First-principles data

## PdCu4 [P42/m]
r2SCAN results
incompressibility: 168 GPa

## C10H10AuN2O2S8 [P21/c]
r2SCAN+rVV10 results
unscreened Drude plasma energy: 0.62 eV
minimum unscreened ħω_p over polarizations: 0.10 eV
energy of the lowest plasmon mode: 0.52 eV
interband absorption onset energy: 2.60 eV
transparency bandwidth above the plasmon resonance: 2.08 eV
αs (opaque sample): 82 %

## Yb2Te4O11 [C2/c]
r2SCAN results
onset of opposite-spin states below the top of the valence band: 0.04 eV
opposite-spin conduction band edge above the CBM: 3.18 eV

## C35H24Cu2N2O14 [P-1]
r2SCAN+rVV10 shifted to the HSE06 gap results
RI at 589 nm (vibration direction 45° from b): 1.60
n at 589 nm along the indicatrix axis 54° from the crystallographic c axis: 1.64
index of refraction at 589 nm along a principal axis tilted 25° from a: 1.73

## Fr2AlTe3O12 [R-3m]
r2SCAN results
Vzz at the Te nucleus: -20.2 ×10²¹ V/m²
EFG asymmetry (Te): 0.23

## CaAc2PtO6 [P21/c]
r2SCAN results
electron occupation of the 5d subshell per platinum atom: 7.6
band center ε_5d − E_VBM of occupied Pt states: -3.48 eV
electron occupation of the 6d subshell per actinium atom: 1.1
band center ε_6d − E_VBM of occupied Ac states: -3.07 eV
electron occupation of the 5f subshell per actinium atom: 0.4
band center ε_5f − E_VBM of occupied Ac states: -2.70 eV

## Ta5GaB2 [I4/mcm]
r2SCAN results
Vzz at the Ga nucleus: 1.81 ×10²¹ V/m²
EFG asymmetry (Ga): 0.00
absolute value of eQV_zz/h at the gallium nucleus: 7.49 MHz
Ga NQR frequency ν_NQR (highest line): 3.75 MHz
Vzz at the B nucleus: 0.72 ×10²¹ V/m²
EFG asymmetry (B): 0.13

## Na2C3O2 [C2/c]
r2SCAN shifted to the HSE06 gap results
RI (long-wavelength limit): 1.67
electronic contribution to the dielectric constant: 2.78
589 nm refractive index: 1.70
Δn(λ → ∞): 0.381
birefringence Δn at 589 nm: 0.418
Abbe no.: 29

## Ca2Mg3Rh [R-3m]
r2SCAN results
net spin moment: 0.18 Bohr magnetons per atom

## NpSnCl6 [R-3]
r2SCAN+rVV10 results
effective hole mass parallel to the ab plane: 2.2 m₀
hole effective mass along [001]: 2.3 m₀

## TbPt2Si [Pnma]
r2SCAN results
avg. Im ε_inter for λ from 800 to 2500 nm: 26

## CsTlHgTe2 [P2/c]
r2SCAN+rVV10 results
cell volume per atom: 38.8 Å³/atom

## ScVRh2Sb2 [Pmn21]
HSE06 results
computed VBM–CBM gap: 0.85 eV

## Ti3TaMn [C2/m]
r2SCAN results
partial DOS of Ti 3d states at EF per eV and Ti atom: 0.99
partial DOS of Ta 5d states at EF per eV and Ta atom: 0.72
partial DOS of Mn 3d states at EF per eV and Mn atom: 0.45

## Sc2Pt9Ga [P4/mmm]
r2SCAN results
shear modulus μ: 89.9 GPa
E: 238 GPa
Poisson's ratio: 0.32
density ρ: 17.1 g/cc
bulk modulus B: 226 GPa
universal anisotropy index A^U: 0.25

## hexagonal diamond Si [P63/mmc]
r2SCAN results
effective hole mass parallel to the ab plane: 0.35 m₀
hole effective mass along [001]: 0.56 m₀
experiment: Si (Fd-3m): hole mass 0.49 m_e (300 K); Si (phase not stated): hole mass 0.16 m_e (smallest effective mass)